First-principles data

HSE06 (partly with r2SCAN force constants) + T-matrix and Boltzmann transport gives Te on Sb's site in AlSb (space group F-43m) (charge +1, no free-carrier scattering, 1e20 defects/cm³) (remark: the same calculation in r2SCAN missed its lab check on dopants that give free carriers) an average phonon-defect scattering rate at 0.5 THz due to the mass difference only of 0.00015 ns⁻¹, an average phonon-defect scattering rate at 1 THz due to the mass difference only of 0.0030 ns⁻¹, an average phonon-defect scattering rate at 1.5 THz due to the mass difference only of 0.031 ns⁻¹, an average phonon-defect scattering rate at 2 THz due to the mass difference only of 0.19 ns⁻¹ and an average phonon-defect scattering rate at 3 THz due to the mass difference only of 0.26 ns⁻¹.